With DFT-HSE06, we obtain for Al₂BP₃ (P3m1) (-1.6% biaxial strain in the (0001) plane) a calculated band gap of 1.39 eV.

With PET-OMAD-S (machine-learned potential), we obtain for RbK₃Cl₄ (rubidium potassium chloride) (Pm3̄m) an energy of formation of -1.98 eV/atom.

With PET-OMAD-S (machine-learned potential), we obtain for B₃N₂P (I4̄m2) an elastic constant C44 of 282.5 GPa, a Poisson's ratio (Hill average) of 0.154, a Vickers hardness (empirical estimate) of 35.27 GPa, a longitudinal speed of sound in a polycrystal of 13.08 km/s, a transverse speed of sound in a polycrystal of 8.360 km/s and an elastic Debye temperature of 1393 K.

Calculations on Al₂ZnO₄ spinel (Fd3̄m) (+2.4% uniaxial strain along [001]) with HSE06@PBE yield a calculated band gap of 5.88 eV.